DFT results

orthorhombic SrSnO3 (space group Imma, orthorhombic), rhodium-for-tin substitution, dopant: Rh, 12.5% by HSEsol (remark: doubtful) -> calculated widest DOS gap near the Fermi level E_F 1.723 eV [lab value: undoped SrSnO3 (Pnma): band gap = 4.16 eV]